Computed values

When an In atom (with a share of the trapped electrons; neighbours O at 2.15, 2.19 and 2.33 Å; nearest metal In at 2.87 Å; 2.96 Å from the defect) at an O vacancy holding one H (charge -1; as H on metal; the missing O was bonded to 2 In, 1 Ga and 1 Zn; nearest metals Ga at 1.7 Å, Zn at 2.6 Å, In at 2.6 Å, In at 3.0 Å and Zn at 3.4 Å) in underdense amorphous InGaZnO4 of density 4.75 g/cm³ is calculated with r²SCAN ΔSCF (remark: not checked against measurements; a learned potential made the glass; it may ionize in a larger cell; metals trap two of the electrons, and in HSE06 such forms are almost never as stable as charge +1; includes a lasting rearrangement of the glass; without the cell's charged background, about 0.2 eV higher per unit of positive charge), the In 3d core-level shift (CLS) from the mean In binding energy in the pristine film is -0.75 eV.

We ran HSE06 ΔSCF on r²SCAN geometries on an In atom (neighbours O at 2.11, 2.15, 2.26 and 2.28 Å; H at 1.76 Å; nearest metal Zn at 3.00 Å; 1.76 Å from the defect) at an O vacancy holding one H (charge +1; as H on metal; the missing O was bonded to 3 In and 1 Zn; nearest metals In at 2.0 Å, In at 2.3 Å, In at 2.5 Å, Zn at 2.6 Å and Zn at 2.6 Å) in amorphous indium zinc oxide with an atomic In:Zn ratio of 1:1 (remark: not checked against measurements; a learned potential made the glass; without the cell's charged background, about 0.2 eV higher per unit of positive charge) and found that its In 3d core-level shift (CLS) from the mean In binding energy in the pristine film is -0.01 eV.

When an In atom (with a share of the trapped electrons; neighbours O at 2.04, 2.10 and 2.25 Å; nearest metal Zn at 2.83 Å; 1.65 Å from the defect) at an O vacancy (charge 0; the missing O was bonded to 2 In and 2 Zn; nearest metals In at 1.6 Å, Zn at 1.8 Å, Zn at 2.1 Å, In at 2.3 Å and Ga at 3.7 Å) in amorphous indium gallium zinc oxide with an atomic ratio of In:Ga:Zn = 5:1:6 is calculated with LAK ΔSCF on r²SCAN geometries (remark: not checked against measurements; a learned potential made the glass), the In 3d core-level shift (CLS) from the mean In binding energy in the pristine film is -0.44 eV.

We ran r²SCAN ΔSCF on an In atom (with a share of the trapped electrons; neighbours O at 2.05, 2.24, 2.27 and 2.31 Å; nearest metal In at 3.12 Å; 1.84 Å from the defect) at an O vacancy (charge 0; the missing O was bonded to 3 In and 1 Zn; nearest metals In at 1.8 Å, Zn at 2.4 Å, In at 2.6 Å, In at 2.7 Å and In at 3.0 Å) in amorphous indium zinc oxide with an atomic In:Zn ratio of 5:1 (remark: not checked against measurements; a learned potential made the glass; it may ionize in a larger cell) and found that its In 3d core-level shift (CLS) from the mean In binding energy in the pristine film is -0.48 eV.